Calculated properties

Calculations on Sb substituting for Ti (site 2 of 2) in HfTi4Se10 (space group P-3m1) (1 in 12) with DFT (PBE) (remark: doubtful: it includes the strain energy of another functional's geometry) yield a substitution energy of 3.34 eV.
Calculations on the point defect P_S (site 2 of 3) in Zr2Sn2S5Se3 (space group Cm) (1 out of 10) with DFT-LDA yield a substitution energy of 2.37 eV.
Calculations on the point defect Ge_N (next to 3 Si and 1 Zn) in ZnSiN2 (space group P3m1) (1 out of 18) with MACE-MPA-0 (machine-learned potential) yield a substitution energy of 3.70 eV.
With rev-vdW-DF2, we obtain for the point defect Sb_Te (site 3 of 3) in ordered MoSe0.5Te1.5 (space group P3m1) (1 out of 12) a substitution energy of 1.07 eV.